According to DFT-LDA, vacancy-ordered double perovskite K₂PtBr₆ (+3% biaxial strain in the (001) plane, other dimensions held) has an average nearest-neighbor distance ⟨d_NN⟩ of 2.711 angstrom, a shortest Br–neighbor distance in the first coordination shell of 2.460 angstrom and a distance from Br to its farthest first-shell neighbor of 2.462 angstrom.

At the DFT (PBEsol) level, ZrGe3Si2N8 in C2 (remark: doubtful) shows a hole eff. mass (directional harmonic avg.) of 1.534 m_e.